ThNi4Al (space group #65) | r²SCAN | formation energy per atom -0.52 eV/atom
MoBO3 (space group #167) | r²SCAN | formation energy per atom -2.17 eV/atom